| Crystal | Method | Remark | Ec − EF at the interface [eV] | EF − Ev at the interface [eV] |
|---|---|---|---|---|
| c-BN(001) with a Ti5Si3 overlayer | r²SCAN with HSE06 band edges | this method failed its lab check | 2.86 | 2.92 |
| Ge(111) with a NbPd3 overlayer | r²SCAN with HSE06 band edges | this method failed its lab check | 0.62 | 0.04 |
| monolayer WSe2 on Al(111) | r²SCAN+rVV10 with HSE06 band edges | this method failed a lab check: a barrier's change between two contacts, against spectra | 0.663 | 1.086 |
| hexagonal Hf(0001) on top of hexagonal CdS(0001)A | r²SCAN+rVV10 with HSE06 band edges | this method failed a lab check: a barrier's change between two metals on one substrate | 0.03 | 2.17 |
| c-BN(001) with a Hf2Au overlayer | r²SCAN with HSE06 band edges | this method failed its lab check | 2.71 | 3.07 |
| trigonal Sb2Te(0001) on top of monoclinic Nb2O5(100) | r²SCAN+rVV10 with HSE06 band edges | this method failed a lab check: a barrier's change between two metals on one substrate | 0.21 | 3.89 |
| P63/mmc Nd(0001) on I41/a BaMoO4(101) | r²SCAN+rVV10 with HSE06 band edges | this method failed a lab check: a barrier's change between two metals on one substrate; 4f levels left out | 0.54 | 4.98 |
| P63/mmc Ti(10-10) on P4/nmm AcOCl(001) | r²SCAN+rVV10 with HSE06 band edges | this method failed a lab check: a barrier's change between two metals on one substrate | 1.00 | 4.69 |